Calculated properties

PBEsol predicts that a (100) slab of ordered LaP0.2As0.8 (No. 71) (slab thickness = 6.5 Å) has a calculated band gap of 0.00 eV.